Calculated properties

According to LDA, a sheet of tetragonal BiOI in P4/nmm (1 layer) has an electron affinity of 5.1 eV.